formula & space group & functional & bulk elastic modulus [GPa] \\
\hline
Ba$_2$LiNbO$_6$ & Fm$\bar{3}$m & MACE-MPA-0 (machine-learned potential) & 78 \\
Sc3Zr & Cmmm & PET-OMat-S (machine-learned potential) & 59 \\
AlCu$_2$Pt & P2/m & PET-OMAD-S (machine-learned potential) & 167 \\
CoNi$_7$ & Fm$\bar{3}$m & HISS & 7 \\
Ti$_4$W & C2/m & DFT-PBEsol & 135 \\
AsIn$_3$NP & P3m1 & DFT-PBEsol & 72 \\
rubidium carbodiimide & C2/m & DFT-PBEsol & 29 \\
CN$_3$Nb$_2$Ta$_2$ & Pm & DFT-PBEsol & 335 \\
Ag$_4$ScY & C2/m & DFT-HSE06 & 82 \\
CaClI$_3$Rb$_2$ & Immm & MACE-MPA-0 (machine-learned potential) & 13 \\
HfZrSn2O8 & C2 & SevenNet-l3i5 (machine-learned potential) & 160 \\
BaPRu$_2$Si & I4mm & DFT-PBEsol & 82 \\
B$_2$Ba$_2$CaO$_2$Se$_4$ & P$\bar{1}$ & DFT-PBEsol & 33 \\
CsInS2 & R-3m & PET-OMAD-S (machine-learned potential) & 46 \\
GePdTi & Pnma & PET-OMAD-S (machine-learned potential) & 157 \\
CuNiRhTa & I$\bar{4}$m2 & MACE-MPA-0 (machine-learned potential) & 227 \\
ClF$_3$H$_2$Na$_2$ & Pm & DFT-PBEsol & 14 \\
Ag$_3$Cs$_2$NaRb$_2$S$_4$ & Fmm2 & PET-OMat-S (machine-learned potential) & 20 \\
Ag$_3$HfLiSe$_4$ & P$\bar{4}$3m & LDA+U & 40 \\
Rh$_3$YZr$_2$ & P4/mmm & DFT-PBEsol & 143 \\
Mg$_2$Rh & C2/c & PET-OMAD-S (machine-learned potential) & 86 \\
OPt$_3$SSe$_3$Te & Cm & rVV10 & 47 \\
InKP$_2$S$_6$ & Imm2 & DFT-PBEsol & 15 \\
CTiV$_2$ & Cmcm & DFT-PBEsol & 230 \\